Simulation summary

[HISS] V_O defect in the interface region of a-Al2O3 on a-SiO2, a-Al2O3 side, 0.6 Å from interface 1, local coordination 1 Al + 1 Si (remark: one site in one model; a lower structure may be missing; the same calculation in HSE06 missed its lab check): (+2/0) charge transition level above the VBM of amorphous Al2O3 = 3.36 eV